Computed values

| Crystal | Theory | Remark | Result |
|---|---|---|---|
| hexagonal Ru(10-10) on top of cubic GaP(100) | r2SCAN+rVV10 | this method failed a lab check: work of separation | work of separation W_sep 3.43 J/m2 |
| rhombohedral Pt3Te4(0001) on top of orthorhombic Sr2Sn(101) | r2SCAN+rVV10 | this method failed a lab check: work of separation | work of separation W_sep 1.28 J/m2 |
| hexagonal NiAs(10-10) on top of orthorhombic AlGaN2(100) [wurtzite (11-20)] | r2SCAN+rVV10 | this method failed a lab check: work of separation | work of separation W_sep 1.07 J/m2 |
| hexagonal Be(10-10) on top of trigonal CaIr2P2(10-10) | r2SCAN+rVV10 | this method failed a lab check: work of separation | work of separation W_sep 2.33 J/m2 |
| trigonal CaMg2As2(0001) on top of A-type Nd2O3(0001) | r2SCAN+rVV10 | - | work of separation W_sep 1.09 J/m2; shortest nearest-neighbor distance across the interface 2.01 angstrom; interface dipole 0.39 eV |
| tetragonal NbP(103) on top of rhombohedral Bi2Te2Se(0001) | r2SCAN+rVV10 | this method failed a lab check: work of separation | work of separation W_sep 0.49 J/m2 |
| fcc Au(100) on top of rhombohedral Ti8C5(01-12) | r2SCAN+rVV10 | - | work of separation W_sep 2.74 J/m2; shortest nearest-neighbor distance across the interface 2.41 angstrom; work function of the film minus that of the substrate 1.44 eV |
| cubic GaP(110) on top of tetragonal PbTiO3(100) | r2SCAN+rVV10 | - | work of separation W_sep 0.77 J/m2; shortest nearest-neighbor distance across the interface 1.99 angstrom; interface dipole 0.70 eV |